Simulation summary

| Formula | Symmetry | System | Functional | Surface energy [J/m2] |
|---|---|---|---|---|
| AgLa6Mg5 | Cmmm, #65 | (010) surface plane, slab thickness = 16.5 Å | PET-OMAD-S (machine-learned potential) | 0.65 |